Calculated properties

| Compound | Space group | Case | Method | Density of states within about 0.2 eV of the Fermi level [states/eV per atom] | Spin polarisation near the Fermi level [%] | Largest spin moment on one atom [μB] |
|---|---|---|---|---|---|---|
| Co2Ni4In2BC | I4/mmm | on the lattice of Ir2Ni4In2BC | optB86b-vdW | 0.629 | -14.06 | 0.819 |